crystal  space group  theory  result  experimental value
gallium aluminum boride (Ga$_2$AlB$_3$)  P6$_3$/mmc  DFT (r2SCAN)  volume 11.5 Å³/atom  -
indium aluminum nitride (InAlN$_2$)  Pna2$_1$  hybrid DFT (HSE06)  magnetic moment 0.00 μB/atom  -
ScMn$_2$Ga$_2$ intermetallic  I4/mmm  DFT (r2SCAN)  volume 17.0 Å³/atom  -
gallium germanide (Ga$_3$Ge$_2$)  C2/m  DFT (r2SCAN)  density 5.64 g/cm³; energy above competing phases 34 meV/atom; cohesive energy 3.22 eV/atom; states at Fermi level 0.19 per eV per atom  -
Fe$_{13}$Sn$_3$ intermetallic  Pm$\bar{3}$m  DFT (r2SCAN)  shear modulus 46 GPa; Young's modulus 125 GPa  -
Y$_3$Cu$_4$ intermetallic  Immm  MS2  magnetic moment 0.00 μB/atom  -
B$_7$Co$_3$IO$_{13}$  R3c  r²SCAN+U  density 4.33 g/cm³; energy above competing phases -20 meV/atom  -
AgCuAl2S4  I-4  AFQMC on cohesion (against r²SCAN)  correction by AFQMC to the cohesive energy 0.05 eV per atom  -
vanadium tungsten oxide (V$_5$WO$_{15}$)  Cm  SCAN  volume 12.7 Å³/atom  -
CrF$_2$MnO  P$\bar{1}$  r²SCAN+U  formation energy -2.31 eV/atom  -
copper zinc vanadium oxide (CuZnV$_2$O$_6$)  P1  r²SCAN+U  formation energy -1.98 eV/atom  -
barium copper sulfide (BaCu$_2$S$_2$)  I4$_1$/amd  hybrid DFT (HSE06)  calculated least direct gap 2.71 eV  BaCu2S2 (α, Pnma): band gap = 2.3 eV